DFT results

Au3Sb2 [Pbam, no. 55] / r2SCAN+SOC (remark: doubtful: it includes the strain energy of another functional's geometry) / formation energy 0.01 eV per atom
AlB3N2P2 [Cm, no. 8] / r2SCAN+D3(BJ) / median energy of the optical transitions 6.247 eV
SnTe3 [P4/mmm], In substituting for Sn, 1 in 8 / WC (remark: doubtful: it includes the strain energy of another functional's geometry) / substitution energy 0.06 eV
BaCu4As2 [R-3m], (10-10) surface, 4.8 Å film / DFT-PBEsol / density of states within about 0.2 eV of the Fermi level 0.607 states/eV per atom
IrNi7GeSi7 [Pm, no. 6], gold dopant on a nickel site (site 7 of 7), site fraction 1/14 / DFT-r2SCAN / lattice constant a 5.242 Å / lattice constant b 3.383 Å / lattice constant c 11.44 Å / mean distance from the doped site to its 10 nearest neighbours 2.632 Å / change in volume per atom 2.222 %
Ca2Cu7Al3 [P2/m, no. 10], mercury dopant on an aluminum site (next to 2 Al and 6 Cu), site fraction 1/6 / DFT (LDA) (remark: doubtful: it includes the strain energy of another functional's geometry) / substitution energy 0.35 eV
CoPt2Pd(11-20) slab [R-3m, no. 166], d_slab = 8.1 Å / DFT-PBEsol / mean distance to the nearest neighbour 2.551 Å / distance between the film's outermost nuclei 6.827 Å / shortest distance between two atoms 2.397 Å
MgTi2C [R-3m, no. 166] / r2SCAN+D3(BJ) (remark: doubtful: it includes the strain energy of another functional's geometry) / formation energy -0.58 eV per atom
Ta2TiC3 [Pmmm], neutral Ti-on-Ta antisite (site 2 of 3), 48-atom cell, from the pure elements / DFT-r2SCAN / formation energy -0.61 eV
Sr2ZrO4(010) slab [Pbam, no. 55], d_slab = 5.1 Å / DFT-HSE06 / electron affinity 1.16 eV
ordered NiGe0.25Si0.75 [Cmc2_1, no. 36], aluminum dopant on a silicon site (next to 6 Ni and 2 Si), Al doping level: 8.33% / DFT-HSE06 / density of states within about 0.4 eV of the Fermi level 0.198 states/eV per atom
ordered In0.25Al0.75As [Pmm2, no. 25], tin dopant on an aluminum site (site 2 of 2), site fraction 1/12 / DFT (LDA) / computed widest gap near the Fermi level 0.794 eV / computed gap between filled and empty levels 0.000 eV
Cu3SbSe4 [Pmn2_1, no. 31] / DFT-PBEsol / density of states within about 0.4 eV of the Fermi level 0.425 states/eV per atom
NiCuAl2 [R3m], (11-20) surface, 6.8 Å film / DFT (LDA) (remark: doubtful: it includes the strain energy of another functional's geometry) / surface energy 1.72 J/m²
SrTiSb2(11-20) slab [R-3m, no. 166], d_slab = 6.2 Å / DFT-r2SCAN / work function 3.48 eV
NbV2Ru6Zn3 [Immm, no. 71] / PET-OMAD-S (machine-learned potential) / formation energy -0.23 eV per atom
HfTiNbSn [P4mm, no. 99] / PET-OMat-S (machine-learned potential) / lowest optical phonon at the zone centre (negative if imaginary) 119.0 cm⁻¹
Cu2ZnSiS3Se [Cm, no. 8], cobalt dopant on a copper site, site fraction 1/8 / DFT-r2SCAN / lattice constant a 7.517 Å / lattice constant b 7.443 Å / lattice constant c 6.520 Å / mean distance from the doped site to its 4 nearest neighbours 2.308 Å / change in volume per atom -0.061 %
Hf4PtCu [P2/m] / GAM / density of states within about 0.4 eV of the Fermi level 0.689 states/eV per atom
VCrMnSi [F-43m, no. 216], neutral chromium-site vacancy, cell size N_atoms = 32 / DFT-PBEsol / mean outward shift of the defect site's first shell of neighbours -0.084 Å / largest shift of a host atom 0.095 Å
Ga2GeO5 [Pnnm, no. 58] / r2SCAN+rVV10 (remark: doubtful: it includes the strain energy of another functional's geometry) / formation energy -2.04 eV per atom
RuSeTe [P21/c], P substituting for Te, 1 in 8 / DFT-HSE06 / computed widest gap near the Fermi level 1.133 eV / computed gap between filled and empty levels 0.000 eV
YHBrI, neutral yttrium-site vacancy in a sheet, 36-atom supercell, referenced to the pure elements / r2SCAN+rVV10 / formation energy 9.97 eV
BeCdSe2 [Pmc2_1, no. 26], bromine dopant on a selenium site (site 1 of 2), site fraction 1/16 / mBEEF (remark: doubtful: it includes the strain energy of another functional's geometry) / substitution energy 1.88 eV
Zr6FeAl2 [P-62m, no. 189] / HSE12s / density of states within about 0.4 eV of the Fermi level 0.833 states/eV per atom
HgZnTe2 [P2] / DFT-r2SCAN / computed widest gap near the Fermi level 0.535 eV / computed gap between filled and empty levels 0.535 eV
NbSiC2 [Pmn2_1, no. 31], neutral carbon-site vacancy (next to 3 Nb and 1 Si), 32-atom supercell, referenced to the pure elements / OFR2 (remark: doubtful: it includes the strain energy of another functional's geometry) / formation energy 1.08 eV
V3Mo4 [R-3, no. 148], neutral vanadium-site vacancy, cell size N_atoms = 28 / DFT-r2SCAN / mean outward shift of the defect site's first shell of neighbours -0.048 Å / largest shift of a host atom 0.063 Å
rinneite (K3NaFeCl6), cesium dopant on a potassium site, site fraction 1/12 / PBEsol+DMFT / largest lasting moment of a d shell in the paramagnet 3.878 μB / largest instantaneous moment of a d shell 3.894 μB
WRhPt(110) slab [Imm2, no. 44], d_slab = 8.9 Å / DFT-PBEsol / surface energy 2.63 J/m²
MgPb4S5 [Immm, no. 71], neutral sulfur-site vacancy (site 3 of 3), cell size N_atoms = 30 / DFT-r2SCAN / mean outward shift of the defect site's first shell of neighbours -0.113 Å / largest shift of a host atom 0.226 Å
Ag4Cu3Al(11-20) slab [R3m, no. 160], d_slab = 4.2 Å / DFT-PBEsol / density of states within about 0.2 eV of the Fermi level 0.439 states/eV per atom